[hybrid DFT (HSE06)] C4H4ClCuN2S (P-1): calculated least direct gap = 2.16 eV, calculated band gap with spin-orbit coupling = 2.15 eV